Calculated properties

Task: estimate the r²SCAN result for the Si–vacancy complex (Si(Ga)–V(Ga)) in wurtzite gallium(III) nitride (charge 0, C1 symmetry, local vibrational mode: the 2nd highest of 7, mostly of atoms other than the defect's Si) (remark: the ground state's spin is unsure; may lie within the host's longitudinal optical band).
Answer: proportion of the vibrational mode's kinetic energy carried by an N neighbour 1.80 Å away from the Si of the defect (greatest share of 3 such neighbours) 0.38, mode kinetic energy fraction on N at 1.80 Å from the defect Si atom (2nd highest value among 3 such neighbors) 0.15, fraction of the mode's kinetic energy on an N atom 1.80 Å from the defect's Si (3rd largest fraction among 3 such atoms) 0.11, fractional contribution to the mode kinetic energy from a N atom in the neighbourhood of the defect 0.08 and KE(defect Si)/KE(mode) 0.08